DFT results

clean Ru(0001) surface, surface Ru atom (bonded to 9 Ru, and to O and C of the adsorbate; level with the adsorbate-free surface's top heavy atom; one of 2 alike) beside reacted tricarbonyl(1,3-cyclohexadiene)ruthenium (split into C8H8O2Ru (on Ru) and CO (on Ru)), 0.99 nm⁻² coverage by r²SCAN+rVV10 (remark: other products may be lower) -> minimum bond distance r_min(Ru–Ru) 2.57 Å, largest bond length d(Ru–Ru) 2.76 Å, Ru–O bond length to the adsorbate 2.22 Å, Ru–C bond length to the adsorbate 2.37 Å